Computed values

barium iron tantalate in Fm-3m, no. 225 (spins parallel) was studied in DFT-PBEsol, where its average volume per atom equals 13 Å3/atom.

Within hybrid DFT (HSE06), Ni2Pt5Co2Mn in P2/m, no. 10 (remark: doubtful: the cell isn't fully relaxed) is found to have a formation energy per atom of -0.5 eV atom⁻¹.